Computed values

r2SCAN+rVV10 shifted to the HSE06 gap predicts that C5H4OS3 in P21/c, no. 14 has a refractive index at long wavelengths of 1.99, an electronic permittivity of 3.97, a refractive index at 589 nm of 2.07, a birefringence at long wavelengths of 0.428, a birefringence at 589 nm of 0.481 and a Abbe number of 17.
r2SCAN+rVV10 shifted to the HSE06 gap predicts that Cs2Au2SeS in Amm2, no. 38 has a refractive index at long wavelengths of 2.17, an electronic permittivity of 4.69, a refractive index at 589 nm of 2.28, a birefringence at long wavelengths of 0.357, a birefringence at 589 nm of 0.435 and a Abbe number of 13.
r2SCAN+rVV10 shifted to the HSE06 gap gives InCrS3 in Cmc21, no. 36 a refractive index at long wavelengths of 2.78, an electronic permittivity of 7.74, a refractive index at 589 nm of 3.16, a birefringence at long wavelengths of 0.273, a birefringence at 589 nm of 0.417 and an onset of direct absorption at 1 per μm of 2.30 eV.
r2SCAN+rVV10 shifted to the HSE06 gap gives Sn5Se4 in P21/c, no. 14 a refractive index at long wavelengths of 4.48, an electronic permittivity of 20.1, a refractive index at 589 nm of 3.71, a birefringence at long wavelengths of 0.142, a birefringence at 589 nm of 0.162 and an onset of direct absorption at 1 per μm of 0.80 eV.
r2SCAN shifted to the HSE06 gap gives Sr3MgRu2O9 in P-3m1, no. 164 a refractive index at long wavelengths of 2.43, an electronic permittivity of 5.92, a refractive index at 589 nm of 2.69, a birefringence at long wavelengths of 0.046, a birefringence at 589 nm of 0.098 and an onset of direct absorption at 1 per μm of 2.87 eV.
r2SCAN shifted to the HSE06 gap predicts that CsFeIO6 in P312, no. 149 has a refractive index at long wavelengths of 2.02, an electronic permittivity of 4.09, a refractive index at 589 nm of 1.89, a birefringence at long wavelengths of 0.313, a birefringence at 589 nm of 0.386 and an onset of direct absorption at 1 per μm of 1.79 eV.
r2SCAN shifted to the HSE06 gap gives K2Li4AsP in Pmm2, no. 25 a refractive index at long wavelengths of 2.35, an electronic permittivity of 5.50, a refractive index at 589 nm of 2.71, a birefringence at long wavelengths of 0.091, a birefringence at 589 nm of 0.295 and an onset of direct absorption at 1 per μm of 2.07 eV.
r2SCAN+rVV10 shifted to the HSE06 gap predicts that K2PtI2Br4 in I4/mmm, no. 139 has a refractive index at long wavelengths of 2.24, an electronic permittivity of 5.01, a refractive index at 589 nm of 2.68, a birefringence at long wavelengths of 0.222, a birefringence at 589 nm of 0.589 and an onset of direct absorption at 1 per μm of 2.15 eV.
r2SCAN shifted to the HSE06 gap predicts that Li2Mo4O13 in P-1, no. 2 has a refractive index at long wavelengths of 2.11, an electronic permittivity of 4.46, a refractive index at 589 nm of 2.18, a birefringence at long wavelengths of 0.067, a birefringence at 589 nm of 0.074 and a Abbe number of 22.
r2SCAN shifted to the HSE06 gap predicts that K2VTe3O12 in R-3m, no. 166 has a refractive index at long wavelengths of 1.91, an electronic permittivity of 3.66, a refractive index at 589 nm of 1.98, a birefringence at long wavelengths of 0.138, a birefringence at 589 nm of 0.187 and an onset of direct absorption at 1 per μm of 2.74 eV.
r2SCAN+rVV10 shifted to the HSE06 gap predicts that BaYTe2F in P4/mmm, no. 123 has a refractive index at long wavelengths of 2.47, an electronic permittivity of 6.11, a refractive index at 589 nm of 2.90, a birefringence at long wavelengths of 0.395, a birefringence at 589 nm of 0.785 and an onset of direct absorption at 1 per μm of 2.08 eV.
r2SCAN+U+rVV10 shifted to the HSE06 gap gives WOCl3 in P42/mnm, no. 136 a refractive index at long wavelengths of 2.26, an electronic permittivity of 5.12, a refractive index at 589 nm of 2.52, a birefringence at long wavelengths of 0.099, a birefringence at 589 nm of 0.128 and an onset of direct absorption at 1 per μm of 1.57 eV.